Co3Mo (I4/mmm, no. 139), neutral Co-on-Mo antisite defect, 32-atom host supercell
functional: r2SCAN meta-GGA
density of electronic states g(E) within roughly 0.4 eV on either side of the Fermi level: 0.899 states/eV per atom
spin polarisation of the electronic states near the Fermi level: -36.22 %
net spin magnetic moment per cell: 27.11 μB
max. atomic spin moment ms: 2.057 μB

double perovskite La2MgO6Zr, substitutional Sc impurity at the Zr site, sublattice concentration 1/4
functional: r2SCAN meta-GGA
a-axis lattice constant: 5.665 angstrom
b-axis lattice constant: 5.774 angstrom
unit cell dimension c: 9.832 angstrom
average bond length at the dopant site (6 nearest neighbors): 2.097 angstrom
relative change in mean atomic volume: -0.542 %

CaRhZn (Pnma, no. 62)
functional: DFT (PBEsol)
bulk elastic modulus: 85 GPa

NiPt3 (11-20) (R-3m, no. 166), 8.2 Å thick layer
functional: r2SCAN meta-GGA
specific surface energy: 2.27 J m⁻²

Al6CoIrNi4 (Fmm2, no. 42)
functional: DFT (PBEsol)
remark: doubtful: it relaxed to a cell whose proportions differ from the given one's by over 8%
density of electronic states g(E) within roughly 0.4 eV on either side of the Fermi level: 0.491 states/eV per atom

Cl4GaOTa (C2, no. 5)
functional: HSE06 hybrid DFT
electron band mass: 1.07 mₑ

Sc3ZrSb2 (P-4m2), neutral Zr interstitial, 24-atom cell, from the pure elements
functional: DFT (PBEsol)
remark: doubtful: a label or description may not fit the structure that was computed
energy of formation: 2.85 eV

AuCaSb, film, in (10-10) orientation,, thickness ≈ 8 Å, Hg substituted for the outermost Au
functional: N12-SX
remark: doubtful: this k-mesh is coarse for a metal
electron work function: 4.39 eV

InPdZr6 (Pm-3, no. 200)
functional: HSE12s
density of electronic states g(E) within roughly 0.4 eV on either side of the Fermi level: 0.854 states/eV per atom

NbS2Te2W, neutral W vacancy in a sheet, 36-atom host supercell
functional: r2SCAN meta-GGA
thickness between the outermost atoms: 4.335 angstrom
mean outward relaxation of the nearest neighbours around the defect: 0.007 angstrom
greatest distance moved by any host atom: 0.577 angstrom

Pb5S5SnTe (P3m1, no. 156), substitutional Ag impurity at the Sn site, sublattice concentration 1/4
functional: rVV10
density of electronic states g(E) within roughly 0.4 eV on either side of the Fermi level: 0.181 states/eV per atom

Al2Ga8Zn (Cmmm, no. 65), substitutional Pb impurity at the Al site, sublattice concentration 1/6
functional: r2SCAN meta-GGA
remark: doubtful: the cells may differ in a second way, such as a distortion that only some of them made, so their differences needn't come from the stated change
average bond length at the dopant site (12 nearest neighbors): 3.274 angstrom
relative change in mean atomic volume: 5.112 %

In5NiRh4 (P4/mmm, no. 123), substitutional Pb impurity at the In site (site 1 of 3), sublattice concentration 1/20
functional: PET-MAD-S 1.6 (machine-learned potential)
substitution energy: 1.33 eV

Al2PtSiSr (100) (I4mm, no. 107), 12.6 Å thick layer
functional: HSE06 hybrid DFT
calculated band gap Eg: 0.00 eV

Pb2Sn2TeS3 (P4/mmm)
functional: HSE06 hybrid DFT
remark: doubtful: it includes the strain energy of another functional's geometry
alloy formation enthalpy from the P4/mmm parent compounds PbSnS2 and PbSnTe2: 74.95 meV per atom

AlInS3 (Cmc21, no. 36)
functional: r2SCAN+D3(BJ)
ΔHf: -1.09 eV/atom

CrB-type niobium monoboride, substitutional Mg impurity at the Nb site, sublattice concentration 1/14
functional: HISS+SOC
density of electronic states g(E) within roughly 0.4 eV on either side of the Fermi level: 0.195 states/eV per atom

1T-tantalum disulfide, substitutional Sb impurity at the Ta site, sublattice concentration 1/9
functional: HSE06+D3(BJ)
substitution energy: 2.90 eV

Al3FeSi2Zr3 (10-10) (P-62m, no. 189), 5.7 Å thick layer
functional: r2SCAN meta-GGA
density of electronic states g(E) within roughly 0.2 eV on either side of the Fermi level: 0.561 states/eV per atom

C5Si2Ti2W (R3m, no. 160), substitutional B impurity at the C site (site 3 of 5), sublattice concentration 1/20
functional: r2SCAN+SOC
density of electronic states g(E) within roughly 0.4 eV on either side of the Fermi level: 0.210 states/eV per atom

Cs4RbCuO2Se (P4/mmm)
functional: DSH
calculated widest gap in the density of states around EF: 3.961 eV
calculated energy gap between occupied and unoccupied states: 3.961 eV

TaTi2 (P21/m, no. 11), substitutional Nb impurity at the Ti site (site 1 of 8), sublattice concentration 1/32
functional: r2SCAN meta-GGA
density of electronic states g(E) within roughly 0.4 eV on either side of the Fermi level: 1.324 states/eV per atom

Mo5TaW2 (I4/mmm, no. 139), substitutional vanadium impurity at the W site, sublattice concentration 1/8
functional: r2SCAN meta-GGA
a-axis lattice constant: 6.331 angstrom
unit cell dimension c: 6.327 angstrom
average bond length at the dopant site (8 nearest neighbors): 2.730 angstrom
relative change in mean atomic volume: -0.490 %

Na2SVO4F3 (P-1)
functional: DFT (PBEsol)
max. atomic spin moment ms: 1.609 μB

Fe6Si6Y (10-11) (P6/mmm, no. 191), 7.4 Å thick layer
functional: r2SCAN+rVV10
net magnetic moment μ: 1.03 μ_B/atom

NiTiZr2 (110) (P4mm, no. 99), 8.7 Å thick layer
functional: HSEsol
electron work function: 3.64 eV

Ag2BiPSr2 (11-20) (P3m1, no. 156), 4.6 Å thick layer
functional: r2SCAN meta-GGA
remark: doubtful: it includes the strain energy of another functional's geometry
specific surface energy: 0.60 J m⁻²

BiPd14Pt (Amm2, no. 38), neutral Pt-on-Pd antisite defect (site 7 of 7), 32-atom host supercell
functional: HSE06 hybrid DFT
density of electronic states g(E) within roughly 0.4 eV on either side of the Fermi level: 1.073 states/eV per atom

AuCu2 (001) (I41/amd, no. 141), 5.7 Å thick layer
functional: DFT (PBEsol)
density of electronic states g(E) within roughly 0.2 eV on either side of the Fermi level: 0.354 states/eV per atom

BaGa4 (100) (I4/mmm, no. 139), 6.8 Å thick layer
functional: HSE06 hybrid DFT
remark: doubtful
electron work function: 3.70 eV

Ge2Si3C2 (Cm), neutral C vacancy (site 2 of 4), 42-atom cell
functional: rMS-RPBEl
density of electronic states g(E) within roughly 0.4 eV on either side of the Fermi level: 0.139 states/eV per atom

F6InTiTl (Cm, no. 8), neutral F vacancy (site 1 of 4), 36-atom host supercell
functional: HSE06 hybrid DFT
calculated widest gap in the density of states around EF: 2.257 eV
calculated energy gap between occupied and unoccupied states: 0.865 eV
net spin magnetic moment per cell: 1 μB
max. atomic spin moment ms: 0.715 μB